First-principles data

With r²SCAN+U, we obtain for tetragonal rubidium tetrafluoroferrate(III) (RbFeF4) (P4/mbm) a ⟨V_Bader⟩(Rb) of 26.1 Å^3, a ⟨V_Bader⟩(Fe) of 7.1 Å^3 and a ⟨V_Bader⟩(F) of 14.9 Å^3.
Calculations on tetragonal vanadium nickel antimonide (VNiSb) (P4/nmm) with r²SCAN yield a number of 3d electrons per vanadium atom in filled states of 4.0, a V 3d-band center vs. E_F (occupied states) of -1.88 eV, a number of 3d electrons per nickel atom in filled states of 8.9, a Ni 3d-band center vs. E_F (occupied states) of -2.03 eV, a number of 5s electrons per antimony atom in filled states of 1.7 and a Sb 5s-band center vs. E_F (occupied states) of -10.03 eV.